monoclinic C2 N4 O4 S3 in C2/c, #15 was studied in DD-r2SCANH, where its calculated Eg (direct) equals 4.109 eV.